Simulation summary

PET-MAD-S 1.6 (machine-learned potential) run on In6Ga2As7N in Pm (remark: doubtful: the cell and its end members may not have kept one structure) finished: formation energy referenced to the Pm phases of In3GaN4 and In3GaAs4 = 108.3 meV/atom